Calculated properties

When the (001) surface of NiCu2Au5 (P4/mmm) (no spin) is calculated with r2SCAN, the surface energy is 1.16 J/m2.